Computed values

When LiNiH3 (R-3m) is calculated with mBEEF, the DOS near EF (about ±0.4 eV) is 0.141 states/eV per atom.
We ran HSE06 on a zirconium substitutional on hafnium in HfVCo4 (F-43m) (site fraction 1/4) and found that its DOS near EF (about ±0.4 eV) is 0.421 states/eV per atom, its spin polarization around the Fermi energy is -22.56 % and its maximum spin magnetic moment on a single atom is 1.697 μB.
We ran HSE06 on PtBiSb (P2_13) (remark: doubtful: it includes the strain energy of another functional's geometry) and found that its E_form is -0.47 eV atom⁻¹.
We ran PBEsol on Y2Si3Ge3 (C2/m) and found that its V/N is 19.2 Å³/atom.
We ran r2SCAN on fluorite-type cobalt disilicide and found that its DOS near EF (about ±0.4 eV) is 0.346 states/eV per atom.
We ran MS2 on Ti3Se (Pm-3n) and found that its DOS near EF (about ±0.4 eV) is 1.262 states/eV per atom.
We ran PBEsol on the (110) surface of Ti5In4Ga (P4/mmm) (8.3 Å film) and found that its DOS near EF (about ±0.2 eV) is 1.177 states/eV per atom.
When a neutral cesium vacancy in Cs2RhF4Cl2 (I4/mmm) (36-atom supercell) is calculated with r2SCAN, the total magnetic moment per cell is 5 μB and the maximum spin magnetic moment on a single atom is 0.760 μB.